compound	symmetry	system	functional	adsorption energy of whole O2 in RPBE [eV]
CuGeAs2	I-42d	(110) surface	RPBE	-0.63